Calculated properties

Task: estimate the PBEsol on HSE06 geometries result for Os on Ga's site in wurtzite GaN in P63mc (charge +2, spin 1/2, about Cs symmetry, nucleus: Ga with 4 N at 1.91 to 2.05 Å, 3.21 Å from the atom with the most spin, mean of 2 alike).
Answer: quadrupole coupling eQVzz/h of ⁶⁹Ga 32.6 MHz and net spin on the atom (in its Voronoi cell) 0.013 electrons

Task: estimate the HSE result for a sulfur-on-oxygen substitution (SO) in beta-Ga2O3 in C2/m, monoclinic (charge +3, spin 1/2, on the O site with 3 Ga at a mean 1.91 Å, about C1 symmetry, nucleus: Ga with 5 O at 1.88 to 2.03 Å, 2.92 Å from the atom with the most spin) (remark: this charge is never the stable one).
Answer: quadrupole coupling eQVzz/h of ⁶⁹Ga 21.8 MHz, field-gradient asymmetry η 0.57, net spin on the atom (in its Voronoi cell) 0.004 electrons, net s spin on the atom (in its PAW sphere) -0.001 electrons, net p spin on the atom (in its PAW sphere) -0.001 electrons and net d spin on the atom (in its PAW sphere) 0.001 electrons